Computed values

| formula | space group | system | functional | volume per atom [Å3/atom] |
|---|---|---|---|---|
| triclinic ordered Mg0.25Zn0.75O | P1 | 42% unlike-species pairs, Cm ordering | SevenNet-0 (machine-learned potential) | 12.4 |
| cubic ZrHfSr2O6 | Fm-3m | - | SevenNet-0 (machine-learned potential) | 14.5 |